DFT results

With LAK, we obtain for ordered Sn0.25Ge0.75 (P3m1) an average volume per atom of 27.5 A^3/atom.
Calculations on NiRu2 (I4/mmm) with MACE-MPA-0 (machine-learned potential) yield a lowest zone-center optical phonon frequency (negative if imaginary) of 148.7 cm-1.